1. HgTiO3 (space group R-3): HSE06 formation energy -1.98 eV/atom
2. CrRu2Ga (space group Fm-3m), lattice parameters set to CrMn2Ga values: PBEsol+SOC computed band gap 0.00 eV
3. Ni3N (space group P-6m2): PET-OMat-S (machine-learned potential) shear modulus (Hill average) 89.56 GPa, Young's modulus (Hill average) 235.6 GPa, elastic constant C11 340.7 GPa, elastic constant C12 157.8 GPa, elastic constant C13 137.7 GPa, elastic constant C33 362.2 GPa
4. TiV2C2 (space group R-3m): HSE06 computed band gap 0.00 eV
5. Na2YSbO4 (space group P2/m): HSE06 (remark: without LO-TO splitting) highest zone-center phonon frequency 494 cm-1
6. NaLi2P (space group R3m): r2SCAN formation energy -0.65 eV/atom
7. S (space group Cmme), P = 0.5 GPa: LDA computed band gap 0.74 eV; vs measured: S (Fddd) at ambient pressure: band gap 2.65 eV (298 K)
8. InSe (space group Pnnm): PET-OMAD-S (machine-learned potential) volume 25.6 Å³/atom
9. Ba2LaBiO6 (space group C2/m), -4.5% axial strain along [010] at fixed cross-section: PBEsol lowest optical phonon at the zone centre (negative if imaginary) 51.93 cm⁻¹
10. Lu3O4Br (space group P4/mmm): HSE06 computed band gap 2.43 eV
11. Rh2PdZn3 (space group P4/mmm): r2SCAN volume 13.5 Å³/atom
12. ordered Ba0.5Sr0.5Ag2 (space group Immm): PET-OMat-S (machine-learned potential) formation energy -0.30 eV/atom